1. τ-boride Al3B6Co20: r²SCAN directionally averaged linear thermal expansion coefficient α_L at 100 K 5.8 ×10⁻⁶ K⁻¹, directionally averaged linear thermal expansion coefficient α_L at 200 K 10.4 ×10⁻⁶ K⁻¹, directionally averaged linear thermal expansion coefficient α_L at 300 K 12.3 ×10⁻⁶ K⁻¹, directionally averaged linear thermal expansion coefficient α_L at 400 K 13.3 ×10⁻⁶ K⁻¹, directionally averaged linear thermal expansion coefficient α_L at 500 K 13.8 ×10⁻⁶ K⁻¹, directionally averaged linear thermal expansion coefficient α_L at 700 K 14.4 ×10⁻⁶ K⁻¹
2. Cu4TiS4 (copper titanium sulfide) (space group I-42m): r²SCAN directionally averaged linear thermal expansion coefficient α_L at 1000 K 14.0 ×10⁻⁶ K⁻¹
3. T′-La2CuO4 (space group I4/mmm): r²SCAN directionally averaged linear thermal expansion coefficient α_L at 100 K 5.7 ×10⁻⁶ K⁻¹, directionally averaged linear thermal expansion coefficient α_L at 200 K 9.8 ×10⁻⁶ K⁻¹, directionally averaged linear thermal expansion coefficient α_L at 300 K 11.3 ×10⁻⁶ K⁻¹, directionally averaged linear thermal expansion coefficient α_L at 400 K 12.0 ×10⁻⁶ K⁻¹, directionally averaged linear thermal expansion coefficient α_L at 500 K 12.3 ×10⁻⁶ K⁻¹, directionally averaged linear thermal expansion coefficient α_L at 700 K 12.6 ×10⁻⁶ K⁻¹; vs observed: La2CuO4 (Cmce): linear thermal expansion coefficient 13.8 10⁻⁶/K (293 to 1273 K, mean value)
4. iron(II) oxide (space group C2/c): r2SCAN+U directionally averaged linear thermal expansion coefficient α_L at 100 K 5.0 ×10⁻⁶ K⁻¹, directionally averaged linear thermal expansion coefficient α_L at 200 K 9.4 ×10⁻⁶ K⁻¹, directionally averaged linear thermal expansion coefficient α_L at 300 K 11.0 ×10⁻⁶ K⁻¹, directionally averaged linear thermal expansion coefficient α_L at 400 K 11.8 ×10⁻⁶ K⁻¹, directionally averaged linear thermal expansion coefficient α_L at 500 K 12.2 ×10⁻⁶ K⁻¹, directionally averaged linear thermal expansion coefficient α_L at 700 K 12.5 ×10⁻⁶ K⁻¹; vs observed: FeO (Fm-3m): linear thermal expansion coefficient 12 10⁻⁶/K
5. Ru7IrO16 (ruthenium iridium oxide) (space group Immm): r²SCAN directionally averaged linear thermal expansion coefficient α_L at 1000 K 6.2 ×10⁻⁶ K⁻¹, directionally averaged linear thermal expansion coefficient α_L at 1300 K 6.3 ×10⁻⁶ K⁻¹
6. Zr3O (space group R32): r²SCAN directionally averaged linear thermal expansion coefficient α_L at 1000 K 8.3 ×10⁻⁶ K⁻¹, directionally averaged linear thermal expansion coefficient α_L at 1300 K 8.5 ×10⁻⁶ K⁻¹
7. yttrium orthosilicate (space group P21/c): r²SCAN directionally averaged linear thermal expansion coefficient α_L at 200 K 5.5 ×10⁻⁶ K⁻¹, directionally averaged linear thermal expansion coefficient α_L at 300 K 6.7 ×10⁻⁶ K⁻¹, directionally averaged linear thermal expansion coefficient α_L at 400 K 7.3 ×10⁻⁶ K⁻¹, directionally averaged linear thermal expansion coefficient α_L at 500 K 7.7 ×10⁻⁶ K⁻¹, directionally averaged linear thermal expansion coefficient α_L at 700 K 8.1 ×10⁻⁶ K⁻¹, directionally averaged linear thermal expansion coefficient α_L at 1000 K 8.4 ×10⁻⁶ K⁻¹; vs observed: Y2SiO5 (C2/c): linear thermal expansion coefficient 8 10⁻⁶/K (approximate value)
8. magnesium boron nitride (space group P4/mmm): r²SCAN directionally averaged linear thermal expansion coefficient α_L at 1000 K 14.1 ×10⁻⁶ K⁻¹
9. Al4As3Sb (space group P-43m): r2SCAN+rVV10 directionally averaged linear thermal expansion coefficient α_L at 1000 K 5.5 ×10⁻⁶ K⁻¹, directionally averaged linear thermal expansion coefficient α_L at 1300 K 5.6 ×10⁻⁶ K⁻¹
10. Ti2Bi intermetallic (space group I4/mmm): r²SCAN directionally averaged linear thermal expansion coefficient α_L at 100 K 5.3 ×10⁻⁶ K⁻¹, directionally averaged linear thermal expansion coefficient α_L at 200 K 7.3 ×10⁻⁶ K⁻¹, directionally averaged linear thermal expansion coefficient α_L at 300 K 7.7 ×10⁻⁶ K⁻¹, directionally averaged linear thermal expansion coefficient α_L at 400 K 7.8 ×10⁻⁶ K⁻¹, directionally averaged linear thermal expansion coefficient α_L at 500 K 7.8 ×10⁻⁶ K⁻¹, directionally averaged linear thermal expansion coefficient α_L at 700 K 7.7 ×10⁻⁶ K⁻¹
11. 15R-SiC (space group R3m): r²SCAN directionally averaged linear thermal expansion coefficient α_L at 100 K 0.2 ×10⁻⁶ K⁻¹, directionally averaged linear thermal expansion coefficient α_L at 200 K 1.2 ×10⁻⁶ K⁻¹, directionally averaged linear thermal expansion coefficient α_L at 300 K 2.4 ×10⁻⁶ K⁻¹, directionally averaged linear thermal expansion coefficient α_L at 400 K 3.3 ×10⁻⁶ K⁻¹, directionally averaged linear thermal expansion coefficient α_L at 500 K 3.9 ×10⁻⁶ K⁻¹, directionally averaged linear thermal expansion coefficient α_L at 700 K 4.6 ×10⁻⁶ K⁻¹; vs observed: SiC (phase not stated): linear thermal expansion coefficient 4.5 10⁻⁶/K
12. ZrNi2Al5 intermetallic (space group I4/mmm): r²SCAN directionally averaged linear thermal expansion coefficient α_L at 100 K 5.2 ×10⁻⁶ K⁻¹, directionally averaged linear thermal expansion coefficient α_L at 200 K 9.2 ×10⁻⁶ K⁻¹, directionally averaged linear thermal expansion coefficient α_L at 300 K 10.6 ×10⁻⁶ K⁻¹, directionally averaged linear thermal expansion coefficient α_L at 400 K 11.2 ×10⁻⁶ K⁻¹, directionally averaged linear thermal expansion coefficient α_L at 500 K 11.5 ×10⁻⁶ K⁻¹, directionally averaged linear thermal expansion coefficient α_L at 700 K 11.8 ×10⁻⁶ K⁻¹
13. CuAu-ordered AsGa2P: r²SCAN directionally averaged linear thermal expansion coefficient α_L at 100 K 2.2 ×10⁻⁶ K⁻¹, directionally averaged linear thermal expansion coefficient α_L at 200 K 4.9 ×10⁻⁶ K⁻¹, directionally averaged linear thermal expansion coefficient α_L at 300 K 5.9 ×10⁻⁶ K⁻¹, directionally averaged linear thermal expansion coefficient α_L at 400 K 6.3 ×10⁻⁶ K⁻¹, directionally averaged linear thermal expansion coefficient α_L at 500 K 6.5 ×10⁻⁶ K⁻¹, directionally averaged linear thermal expansion coefficient α_L at 700 K 6.7 ×10⁻⁶ K⁻¹; vs observed: GaP0.5As0.5 (alloy, F-43m): linear thermal expansion coefficient 5.91 10⁻⁶/K (lattice constant measurements)
14. Hf6Pd7Al16 intermetallic (space group Fm-3m): r²SCAN directionally averaged linear thermal expansion coefficient α_L at 100 K 5.5 ×10⁻⁶ K⁻¹, directionally averaged linear thermal expansion coefficient α_L at 200 K 8.6 ×10⁻⁶ K⁻¹, directionally averaged linear thermal expansion coefficient α_L at 300 K 9.6 ×10⁻⁶ K⁻¹, directionally averaged linear thermal expansion coefficient α_L at 400 K 10.0 ×10⁻⁶ K⁻¹, directionally averaged linear thermal expansion coefficient α_L at 500 K 10.2 ×10⁻⁶ K⁻¹, directionally averaged linear thermal expansion coefficient α_L at 700 K 10.4 ×10⁻⁶ K⁻¹
15. WMoSe4 (tungsten molybdenum selenide) (space group P-6m2): r2SCAN+rVV10 directionally averaged linear thermal expansion coefficient α_L at 1000 K 8.0 ×10⁻⁶ K⁻¹, directionally averaged linear thermal expansion coefficient α_L at 1300 K 8.1 ×10⁻⁶ K⁻¹
16. Mg3Nb6O11 (space group P-3m1): r²SCAN directionally averaged linear thermal expansion coefficient α_L at 100 K 1.1 ×10⁻⁶ K⁻¹, directionally averaged linear thermal expansion coefficient α_L at 200 K 3.7 ×10⁻⁶ K⁻¹, directionally averaged linear thermal expansion coefficient α_L at 300 K 5.3 ×10⁻⁶ K⁻¹, directionally averaged linear thermal expansion coefficient α_L at 400 K 6.0 ×10⁻⁶ K⁻¹, directionally averaged linear thermal expansion coefficient α_L at 500 K 6.5 ×10⁻⁶ K⁻¹, directionally averaged linear thermal expansion coefficient α_L at 700 K 6.9 ×10⁻⁶ K⁻¹
17. Heusler Fe2MnSi: r²SCAN directionally averaged linear thermal expansion coefficient α_L at 100 K 3.9 ×10⁻⁶ K⁻¹, directionally averaged linear thermal expansion coefficient α_L at 200 K 8.0 ×10⁻⁶ K⁻¹, directionally averaged linear thermal expansion coefficient α_L at 300 K 9.5 ×10⁻⁶ K⁻¹, directionally averaged linear thermal expansion coefficient α_L at 400 K 10.2 ×10⁻⁶ K⁻¹, directionally averaged linear thermal expansion coefficient α_L at 500 K 10.5 ×10⁻⁶ K⁻¹, directionally averaged linear thermal expansion coefficient α_L at 700 K 10.9 ×10⁻⁶ K⁻¹
18. β-GaNi: r²SCAN directionally averaged linear thermal expansion coefficient α_L at 1000 K 18.4 ×10⁻⁶ K⁻¹
19. gamma-InSe (space group R3m): r2SCAN+rVV10 directionally averaged linear thermal expansion coefficient α_L at 1000 K 10.5 ×10⁻⁶ K⁻¹, directionally averaged linear thermal expansion coefficient α_L at 1300 K 10.5 ×10⁻⁶ K⁻¹
20. HZO (space group P-1): r²SCAN directionally averaged linear thermal expansion coefficient α_L at 1000 K 7.6 ×10⁻⁶ K⁻¹, directionally averaged linear thermal expansion coefficient α_L at 1300 K 7.7 ×10⁻⁶ K⁻¹
21. digallium pentatelluride (space group I4/m): r2SCAN+rVV10 directionally averaged linear thermal expansion coefficient α_L at 1000 K 12.3 ×10⁻⁶ K⁻¹, directionally averaged linear thermal expansion coefficient α_L at 1300 K 12.3 ×10⁻⁶ K⁻¹
22. SrCaSn (space group Pnma): r²SCAN directionally averaged linear thermal expansion coefficient α_L at 100 K 12.7 ×10⁻⁶ K⁻¹, directionally averaged linear thermal expansion coefficient α_L at 200 K 15.0 ×10⁻⁶ K⁻¹, directionally averaged linear thermal expansion coefficient α_L at 300 K 15.5 ×10⁻⁶ K⁻¹, directionally averaged linear thermal expansion coefficient α_L at 400 K 15.7 ×10⁻⁶ K⁻¹, directionally averaged linear thermal expansion coefficient α_L at 500 K 15.8 ×10⁻⁶ K⁻¹, directionally averaged linear thermal expansion coefficient α_L at 700 K 15.9 ×10⁻⁶ K⁻¹
23. TaFeB (tantalum iron boride) (space group P-62m): r²SCAN directionally averaged linear thermal expansion coefficient α_L at 100 K 2.5 ×10⁻⁶ K⁻¹, directionally averaged linear thermal expansion coefficient α_L at 200 K 4.7 ×10⁻⁶ K⁻¹, directionally averaged linear thermal expansion coefficient α_L at 300 K 5.9 ×10⁻⁶ K⁻¹, directionally averaged linear thermal expansion coefficient α_L at 400 K 6.5 ×10⁻⁶ K⁻¹, directionally averaged linear thermal expansion coefficient α_L at 500 K 6.8 ×10⁻⁶ K⁻¹, directionally averaged linear thermal expansion coefficient α_L at 700 K 7.0 ×10⁻⁶ K⁻¹
24. GeO16Sn7 (space group Immm): r²SCAN directionally averaged linear thermal expansion coefficient α_L at 100 K 0.9 ×10⁻⁶ K⁻¹, directionally averaged linear thermal expansion coefficient α_L at 200 K 2.6 ×10⁻⁶ K⁻¹, directionally averaged linear thermal expansion coefficient α_L at 300 K 3.9 ×10⁻⁶ K⁻¹, directionally averaged linear thermal expansion coefficient α_L at 400 K 4.7 ×10⁻⁶ K⁻¹, directionally averaged linear thermal expansion coefficient α_L at 500 K 5.1 ×10⁻⁶ K⁻¹, directionally averaged linear thermal expansion coefficient α_L at 700 K 5.6 ×10⁻⁶ K⁻¹